Calculated properties

When La2GaTe (R-3m) is calculated with LAK (remark: doubtful: it includes the strain energy of another functional's geometry), the enthalpy of formation is -1.13 eV atom⁻¹.
We ran r2SCAN on AlGaO3 (C2/c) (on the lattice of ScGaO3) and found that its hole effective mass (harmonic mean over directions) is 2.737 m_0.
When BaCo6As2 (P4/mmm) (+1.6% biaxial strain in the (001) plane) is calculated with r2SCAN, the near-Fermi-level density of states (DOS, window half-width ≈ 0.2 eV) is 0.818 states/eV per atom, the DOS spin polarization near E_F is -52.36 % and the maximum local spin moment is 2.058 μB.
When BaLi4As2 (R-3m) is calculated with SCAN+rVV10, the hole effective mass (harmonic mean over directions) is 0.432 m_0.
We ran HSE06 on CsRbK2Cl4 (P2/m) and found that its calculated band gap E_g is 6.20 eV.
We ran PBEsol on GaB2N2P (P3m1) and found that its cell volume per atom is 9.7 Å³/atom.
We ran OFR2 on Ir3Co (I4/mmm) and found that its near-Fermi-level density of states (DOS, window half-width ≈ 0.2 eV) is 1.118 states/eV per atom, its mean Fermi speed is 4.349 10⁵ m/s, its DOS spin polarization near E_F is 1.95 % and its maximum local spin moment is 1.382 μB.
When FeCo4Ni8 (C2/m) (at 8 GPa) is calculated with HISS, the calculated band gap E_g is 0.00 eV.
When V3PdCu (I4mm) is calculated with SCAN, the near-Fermi-level density of states (DOS, window half-width ≈ 0.2 eV) is 0.808 states/eV per atom.
When CaFe2C2 (I4/mmm) is calculated with LDA, the near-Fermi-level density of states (DOS, window half-width ≈ 0.2 eV) is 0.526 states/eV per atom.
When C2H4N2S2 (P21/c) (at 3 GPa) is calculated with HSE06+D3(BJ) (remark: doubtful), the CBM effective mass is 1.69 m_0.
We ran HSE06 on Mn4C2PSe (P-6m2) (remark: doubtful; without LO-TO splitting) and found that its highest Γ-point phonon frequency is 375 cm⁻¹.